Within rVV10, BaSrTl4Te4 in P2/m is found to have a mean electron effective mass of 0.41 electron masses.

tetragonal B7N2P5 in #119 was studied in LAK, where its mean electron effective mass equals 0.34 electron masses.

Within DFT (PBEsol), tetragonal magnesium sodium tin sulfide MgNa2SnS4 in #111 is found to have a mean electron effective mass of 0.30 electron masses.

Within DFT (PBEsol), Sr3SiO in Pnma (+1.2% biaxial strain in the (001) plane) is found to have a mean electron effective mass of 0.13 electron masses.

Within mBJ, monoclinic ordered Mg0.125Zn0.875O in #8 is found to have a mean electron effective mass of 0.35 electron masses.

orthorhombic ordered AlP0.875As0.125 in #42 (in the Ga8P7As lattice) was studied in DFT (PBEsol), where its mean electron effective mass equals 0.31 electron masses.

GeAt2 in P63mc was studied in MS2, where its mean electron effective mass equals 0.17 electron masses.

monoclinic CaGe4O9 in #5 (under biaxial strain of +0.5% in the (010) plane) was studied in r2SCAN meta-GGA, where its mean electron effective mass equals 0.36 electron masses.

Within rev-vdW-DF2, cyclohexaselenium (selenium) (P = 3 GPa) (remark: doubtful) is found to have a mean electron effective mass of 0.16 electron masses.

1T-hafnium disulfide in #164 (+2% axial strain along [0001] at fixed cross-section) was studied in DFT-LDA, where its mean electron effective mass equals 0.56 electron masses.

SrCu2O4 in I41/a (+1.2% shear strain between [110] and [001]) was studied in DFT (PBEsol) (remark: doubtful: two programs disagree under PBEsol), where its mean electron effective mass equals 7.36 electron masses.

orthorhombic PtSeO4 in #63 (P = 7.5 GPa) was studied in DFT-LDA, where its mean electron effective mass equals 0.59 electron masses.

rhombohedral C5N4 in #161 (P = 2 GPa) was studied in HLE17 (remark: doubtful), where its mean electron effective mass equals 2.53 electron masses.

monoclinic ordered AlSe0.5S0.5 in #10 was studied in AM05, where its mean electron effective mass equals 1.11 electron masses.

cubic rubidium potassium cadmium telluride RbKCdTe in #216 was studied in DFT-LDA, where its mean electron effective mass equals 0.34 electron masses.

3R delafossite YCuO2 (under biaxial strain of +1% in the (0001) plane) was studied in r2SCAN meta-GGA, where its mean electron effective mass equals 0.69 electron masses.